Calculated properties

[DFT (r2SCAN)] HgGa2Se2 (mercury gallium selenide) [C2/m], (010) face, film thickness 5.6 Å: calculated lowest direct bandgap = 0.993 eV
[DFT-PBEsol] Cu3AlS4 [I-42m], neutral Al-on-Cu antisite (site 1 of 2), 40-atom cell, from the pure elements: E_form = -2.3 eV
[r2SCAN+rVV10] L12 Ni3Ge, point defect Re_{Ni}, sublattice concentration 1/24: N(E) within ~0.4 eV of EF = 0.722 states/eV per atom
[PET-OMat-S (machine-learned potential)] ScRhNiSi3 (scandium rhodium nickel silicide) [C2/m], point defect Ga_{Si} (3-fold site), sublattice concentration 1/24: substitution energy E_sub = 0.3 eV
[DFT (r2SCAN)] Ni7In3 [C2/m], (010) surface, 3.8 Å film: mean distance to the closest neighbouring atom = 2.435 Å, geometric slab thickness excluding atomic radii = 2.762 Å, separation of the closest pair of atoms = 2.361 Å
[hybrid DFT (HSE06)] Ga4AsSb3 [Cm], point defect V_{Ga}^0 (site 1 of 6), 32-atom supercell, referenced to the pure elements (remark: doubtful: it includes the strain energy of another functional's geometry): E_form = 3.0 eV
[optB88-vdW] Nb3V2Tl intermetallic [Cmmm] (remark: doubtful: it includes the strain energy of another functional's geometry): enthalpy of mixing ΔH_mix from the Cmmm end members V5Tl and Nb5Tl = 66.69 meV atom⁻¹
[hybrid DFT (HSE06)] Zr4NiSn intermetallic [P4/mcc], point defect V_{Ni}^0, periodic cell with 24 atoms: N(E) within ~0.4 eV of EF = 0.850 states/eV per atom